{"formula": "SnFe3Ge", "sg": "No. 166", "case": "(10-11) surface plane, slab thickness = 17.0 Å", "xc": "PBEsol", "theoretical bandgap [eV]": 0.00}
{"formula": "AlCoRhRu", "sg": "No. 156", "case": "(11-20) surface plane, slab thickness = 5.4 Å", "xc": "HISS", "remark": "doubtful", "workfunction [eV]": 4.44}
{"formula": "Ir2RuWO8", "sg": "No. 35", "case": "neutral iridium-site vacancy (V_Ir) (site 2 of 2), 24 atoms per supercell", "xc": "LDA", "near-Fermi-level density of states (DOS, window half-width ≈ 0.4 eV) [states/eV per atom]": 0.465}
{"formula": "AgCu2", "sg": "Cm", "xc": "r²SCAN", "remark": "doubtful: a label or description may not fit the structure that was computed", "cell parameter a [Å]": 3.929, "b lattice parameter [Å]": 3.925, "lattice parameter c [Å]": 15.79}
{"formula": "InAsO4", "sg": "No. 141", "case": "(110) surface plane, slab thickness = 9.7 Å", "xc": "PBEsol", "E_vac − E_VBM [eV]": 7.94}
{"formula": "In2GaP2As", "sg": "I-4m2", "case": "neutral Li interstitial, 30-atom cell", "xc": "HSE06", "theoretical largest energy gap near the Fermi level [eV]": 1.161, "theoretical E_gap (HOMO-LUMO) [eV]": 0.000}
{"formula": "InPdBa", "sg": "No. 12", "case": "(001) surface plane, slab thickness = 22.8 Å", "xc": "HSE06", "theoretical bandgap [eV]": 0.00}
{"formula": "Sn3InSe4", "sg": "No. 123", "case": "neutral selenium-site vacancy (V_Se) (next to 6 Sn), 32 atoms per supercell", "xc": "optPBE-vdW", "near-Fermi-level density of states (DOS, window half-width ≈ 0.4 eV) [states/eV per atom]": 0.250}
{"formula": "Sr5Tl3", "sg": "Fmmm", "case": "neutral Sr vacancy (site 1 of 3), 32-atom cell, Tl-rich", "xc": "PBEsol", "E_f [eV]": 0.85}
{"formula": "AlIn2MgSr", "sg": "No. 119", "case": "neutral aluminum-site vacancy (V_Al), 25 atoms per supercell", "xc": "N12", "near-Fermi-level density of states (DOS, window half-width ≈ 0.4 eV) [states/eV per atom]": 0.416}
{"formula": "CdBr2", "sg": "P63mc", "xc": "PET-MAD-S 1.6+D3(BJ) (machine-learned potential)", "cell volume per atom [Å³/atom]": 28.6}
{"formula": "Hf5Cu3", "sg": "P4/mmm", "case": "neutral Hf vacancy (site 3 of 3), 32-atom cell", "xc": "N12", "near-Fermi-level density of states (DOS, window half-width ≈ 0.4 eV) [states/eV per atom]": 0.926}
{"formula": "VPO5", "case": "neutral vanadium-on-phosphorus antisite defect in a sheet, 28 atoms per supercell", "xc": "HSE12s", "E_vac − E_VBM [eV]": 9.16}
{"formula": "MnP-type PtGe", "sg": "Pnma", "case": "(110) surface, 7.8 Å film", "xc": "HSE06", "near-Fermi-level density of states (DOS, window half-width ≈ 0.2 eV) [states/eV per atom]": 0.305}
{"formula": "Al2CuAu4Mg", "sg": "No. 166", "case": "(10-10) surface plane, slab thickness = 5.1 Å", "xc": "r²SCAN", "remark": "doubtful: the cells may differ in a second way, such as a distortion that only some of them made, so their differences needn't come from the stated change", "workfunction [eV]": 4.46}
{"formula": "Al2FeLiO6", "sg": "No. 12", "xc": "PBEsol", "remark": "not the ground state", "E_form [eV per atom]": -2.20}